First-principles data

Within PET-OMAD-S (machine-learned potential), zinc-blende GaP ((110) biaxial strain, ε = -1%) is found to have an E$_{strain}$ of 2.039 meV per atom and a mean in-plane stress (negative in compression) of -1.656 GPa.

Within PBEsol, ZrHfSr$_2$O$_6$ (space group P4/mmm) is found to have a calculated E$_{gap}$ of 3.4 eV.

Al$_2$In$_4$As$_3$Sb$_3$ (space group C2) was studied in r²SCAN, where its direction-averaged hole mass m$_h$ (harmonic mean) equals 0.101 m0.

Ir$_2$Sr (space group Fd$\bar{3}$m) (ε_[111] = -3.6%, uniaxial) was studied in PBE, where its mean atomic volume equals 19 Å³ per atom.